DFT results

amorphous mixed oxide of indium, gallium and zinc in the atomic proportions 1:4:1, Ga atom (neighbours O at 1.81, 1.85 and 1.93 Å; H at 1.57 Å; nearest metal Ga at 3.08 Å; 1.57 Å from the defect) at an O vacancy holding one H (charge -1; as H on metal; the missing O was bonded to 2 Ga and 1 Zn; nearest metals Zn at 1.6 Å, Ga at 1.7 Å, Ga at 1.9 Å, Ga at 3.2 Å and Ga at 3.2 Å) by HSE06 on r2SCAN geometries (remark: such values missed their lab check; a learned potential made the glass; metals trap two of the electrons, and in HSE06 such forms are almost never as stable as charge +1) => quadrupole coupling C_Q of ⁷¹Ga 29.3 MHz, field-gradient asymmetry η 0.27
amorphous oxide of In and Ga in the atomic ratio 1:1, Ga atom (bonded to 4 O; 2.56 Å from the defect) at interstitial H (charge -1; as a hydroxyl; nearest metals Ga at 2.3 Å, Ga at 2.6 Å, In at 2.6 Å, Ga at 2.6 Å and In at 2.7 Å) by HSE06 on r2SCAN geometries (remark: such values missed their lab check; a learned potential made the glass; metals trap two of the electrons, and in HSE06 such forms are almost never as stable as charge +1; includes a lasting rearrangement of the glass) => quadrupole coupling C_Q of ⁷¹Ga 20.5 MHz
amorphous Ga2O3, Ga atom (bonded to 4 O; 3.49 Å from the defect) at interstitial H (charge -1; as H on metal; nearest metals Ga at 1.5 Å, Ga at 2.6 Å, Ga at 3.4 Å, Ga at 3.4 Å and Ga at 3.5 Å) by HSE06 on r2SCAN geometries (remark: such values missed their lab check; a learned potential made the glass; usually not the lowest form at this charge) => quadrupole coupling C_Q of ⁷¹Ga -22.9 MHz
amorphous oxide of Ga and Zn in the atomic ratio 5:1, Ga atom (bonded to 4 O at 1.81 to 1.92 Å), defect-free quenched configuration #5 by HSE06 on r2SCAN geometries (remark: such values missed their lab check; a learned potential made the glass) => quadrupole coupling C_Q of ⁷¹Ga 18.2 MHz
amorphous oxide of In and Ga in the atomic ratio 1:5, Ga atom (bonded to 4 O; 3.96 Å from the defect) at an O vacancy (charge +2; the missing O was bonded to 3 Ga; nearest metals Ga at 2.1 Å, Ga at 2.3 Å, Ga at 2.7 Å, Ga at 2.7 Å and Ga at 3.8 Å) by LAK on r2SCAN geometries (remark: such values missed their lab check; a learned potential made the glass) => quadrupole coupling C_Q of ⁷¹Ga 31.9 MHz
amorphous oxide of Ga and Zn in the atomic ratio 1:1, Ga atom (bonded to 4 O; 2.92 Å from the defect) at interstitial H (charge +1; as a hydroxyl; nearest metals Zn at 2.3 Å, Ga at 2.6 Å, Ga at 2.6 Å, Zn at 2.6 Å and Zn at 2.7 Å) by LAK on r2SCAN geometries (remark: such values missed their lab check; a learned potential made the glass) => quadrupole coupling C_Q of ⁷¹Ga 9.9 MHz
amorphous In-Ga oxide (In:Ga = 1:2), Ga atom (neighbours O at 1.83, 1.98, 2.10 and 2.21 Å; H at 1.56 Å; nearest metal Ga at 2.95 Å; 1.56 Å from the defect) at an O vacancy holding two H (charge 0; as two H on metals; the missing O was bonded to 3 Ga; nearest metals Ga at 1.9 Å, Ga at 2.3 Å, Ga at 2.4 Å, Ga at 2.9 Å and Ga at 3.0 Å) by LAK on r2SCAN geometries (remark: such values missed their lab check; a learned potential made the glass) => quadrupole coupling C_Q of ⁷¹Ga -42.8 MHz, field-gradient asymmetry η 0.24
amorphous oxide of Ga and Zn in the atomic ratio 2:1, Ga atom (bonded to 5 O; to 4 O without the defect; 3.71 Å from the defect) at interstitial H (charge -1; as H on metal; nearest metals Ga at 1.5 Å, Ga at 2.6 Å, Ga at 2.8 Å, Ga at 3.1 Å and Zn at 3.1 Å) by LAK on r2SCAN geometries (remark: such values missed their lab check; a learned potential made the glass; usually not the lowest form at this charge; includes a lasting rearrangement of the glass) => quadrupole coupling C_Q of ⁷¹Ga -7.8 MHz